Computed values

Within DFT-LDA, Lu2ZnSb (space group Amm2) is found to have a theoretical VBM–CBM gap of 0.0 eV.